{"compound": "YCoIn5", "space_group": "P4/mmm", "method": "r2SCAN", "volume [Å³ per atom]": 22.0}
{"compound": "tetragonal CuPuPF", "space_group": "P4/nmm", "method": "r2SCAN", "volume [Å³ per atom]": 15.5}
{"compound": "triclinic C24H26N4Ni2O16", "space_group": "P-1", "method": "r²SCAN+rVV10", "volume [Å³ per atom]": 9.4}
{"compound": "rhombohedral Zr3FeCu2S8", "space_group": "R-3m", "method": "r2SCAN", "volume [Å³ per atom]": 19.8}
{"compound": "monoclinic ZnAgLa", "space_group": "C2/m", "method": "r2SCAN", "volume [Å³ per atom]": 23.3}
{"compound": "monoclinic UIn2Te3", "space_group": "C2/m", "method": "r²SCAN+rVV10", "volume [Å³ per atom]": 34.0}
{"compound": "tetragonal TiZr8", "space_group": "I4/mmm", "method": "r2SCAN", "volume [Å³ per atom]": 22.6}
{"compound": "CrMn2Si6", "space_group": "C222", "method": "r2SCAN", "volume [Å³ per atom]": 11.6}
{"compound": "trigonal TaUKS6", "space_group": "P312", "method": "r²SCAN+rVV10", "volume [Å³ per atom]": 27.3}
{"compound": "tetragonal Zn2Ag5Mg", "space_group": "I4/mmm", "method": "r2SCAN", "volume [Å³ per atom]": 16.6}
{"compound": "orthorhombic Pd5IrSc6", "space_group": "Cmmm", "method": "r2SCAN", "volume [Å³ per atom]": 17.6}
{"compound": "tetragonal Co2YGeB", "space_group": "I4mm", "method": "r2SCAN", "volume [Å³ per atom]": 13.5}